Simulation summary

According to PET-OMat-S (machine-learned potential), NiKO6I (P312) (+1.2% strain applied along the [0001] axis) has an average volume per atom of 15.1 Å3/atom. According to r2SCAN+rVV10, LiVBr4 (P2/m) (spins up-up-down) has a net spin moment of 0.11 μ_B/atom. At the CAM-B3LYP level, ordered ZnSe0.2Te0.8 (I-4m2) shows a second-order elastic constant C33 of 77.18 GPa, a second-order elastic constant C44 of 37.27 GPa, a Poisson's ratio (Voigt–Reuss–Hill average) of 0.270, a polycrystalline longitudinal elastic wave velocity vl of 4.061 km/s, a transverse sound velocity vt of the polycrystalline aggregate of 2.279 km/s and an elastic Debye temperature θD of 249.2 K. At the OFR2 level, Au4Ag4Cd (I4/mmm) shows a N(E) within ~0.2 eV of EF of 0.279 states/eV per atom. According to GGA-PBEsol, TlFe6Ge (P4/mmm) has an E_form of 0.13 eV atom⁻¹. According to r²SCAN, Pb5SnS3TeSe2 (Cm) has an E_form of -0.58 eV atom⁻¹. At the HSE level, C10H8Br2F2N2Pd (P-1) (at 0.5 GPa) shows a computed electronic band gap of 3.68 eV. At the HSE level, AlGaCo (P4_2/mmc) shows a computed electronic band gap of 0.00 eV. At the vdW-DF level, Ti2NbSSe5 (P3m1) (+3% biaxial strain parallel to (0001)) shows a computed electronic band gap of 0.00 eV. According to GGA-PBEsol, Fe4CoNi2 (Fmm2) (+1% biaxial strain in the (001) plane) has a longest Co–neighbour distance in the first coordination sphere of 2.444 angstrom and an out-of-plane strain normal to (001) of -0.771 %. At the PET-OMat-S (machine-learned potential) level, TlAg2LiSe2 (P-3m1) (remark: without LO-TO splitting) shows a highest phonon wavenumber at q = 0 (without LO–TO splitting) of 206 cm-1. According to SevenNet-l3i5+D3(BJ) (machine-learned potential), C16H15 (P-1) has an average volume per atom of 8.6 Å3/atom.